At the DFT (PBE) level, tetragonal InTe (I4/mcm) (-2.25% uniaxial strain along [110], other dimensions held) (remark: doubtful) shows a wavenumber of the lowest-lying optical phonon at the Brillouin zone centre (negative if imaginary) of -65.75 cm⁻¹.
At the r2SCAN meta-GGA level, NbWCN (No. 25) shows a wavenumber of the lowest-lying optical phonon at the Brillouin zone centre (negative if imaginary) of 204.1 cm⁻¹.
At the DFT (PBE) level, Li3Sb (Fm-3m) (+2.4% biaxial strain in the (111) plane, other dimensions held) shows a wavenumber of the lowest-lying optical phonon at the Brillouin zone centre (negative if imaginary) of 140.3 cm⁻¹, a direction-averaged optical dielectric constant of 10.34 and an orientationally averaged refractive index in the long-wavelength limit of 3.215.
At the DFT (PBE) level, wurtzite gallium antimonide shows a wavenumber of the lowest-lying optical phonon at the Brillouin zone centre (negative if imaginary) of 38.24 cm⁻¹.
According to PET-OMAD-S (machine-learned potential), Sn3N4 (tin nitride) (No. 220) has a wavenumber of the lowest-lying optical phonon at the Brillouin zone centre (negative if imaginary) of 77.86 cm⁻¹.
According to PET-OMAD-S (machine-learned potential), Cd2SeTe (R3m) has a wavenumber of the lowest-lying optical phonon at the Brillouin zone centre (negative if imaginary) of 28.14 cm⁻¹.
According to PET-OMat-S (machine-learned potential), RuMn3Te8 (R-3) has a wavenumber of the lowest-lying optical phonon at the Brillouin zone centre (negative if imaginary) of 73.14 cm⁻¹.
According to optB88-vdW, TlAlSSe (R3m) has a wavenumber of the lowest-lying optical phonon at the Brillouin zone centre (negative if imaginary) of 47.68 cm⁻¹.
At the DFT-LDA level, TiWSi2 (Pmm2) shows a wavenumber of the lowest-lying optical phonon at the Brillouin zone centre (negative if imaginary) of 177.0 cm⁻¹.
At the MEAM (force field) level, rock-salt TiN (Fm-3m) (+2% biaxial strain in the (001) plane) shows a wavenumber of the lowest-lying optical phonon at the Brillouin zone centre (negative if imaginary) of 420.6 cm⁻¹.
At the PET-OMat-S (machine-learned potential) level, As3Fe2AlO9 (No. 65) (remark: doubtful: it relaxed to a cell whose proportions differ from the given one's by over 8%) shows a wavenumber of the lowest-lying optical phonon at the Brillouin zone centre (negative if imaginary) of -301.9 cm⁻¹.
According to DFT (PBEsol), LaYO3 (lanthanum yttrium oxide) (No. 156) has a wavenumber of the lowest-lying optical phonon at the Brillouin zone centre (negative if imaginary) of 119.6 cm⁻¹ and a direction-averaged optical dielectric constant of 4.708.
According to SevenNet-0 (machine-learned potential), LaNbInC (No. 186) has a wavenumber of the lowest-lying optical phonon at the Brillouin zone centre (negative if imaginary) of 38.06 cm⁻¹.
As measured, CaTiO3 (Pnma) has an electronic permittivity of 6 (square of refractive index). As measured, CaTiO3 (orthorhombic, Pnma) has a refractive index of 2.33 (at 589 nm). At the DFT (PBE) level, CaTiO3 (calcium titanate) (No. 38) shows a wavenumber of the lowest-lying optical phonon at the Brillouin zone centre (negative if imaginary) of 28.97 cm⁻¹, a direction-averaged optical dielectric constant of 5.551 and an orientationally averaged refractive index in the long-wavelength limit of 2.356.
According to DFT (PBE), CuPt-type In0.5Ga0.5P has a wavenumber of the lowest-lying optical phonon at the Brillouin zone centre (negative if imaginary) of 65.08 cm⁻¹.
At the SevenNet-0 (machine-learned potential) level, SiP2O7 (silicon pyrophosphate) (No. 176) (+3% (0001) biaxial strain) shows a wavenumber of the lowest-lying optical phonon at the Brillouin zone centre (negative if imaginary) of 65.26 cm⁻¹.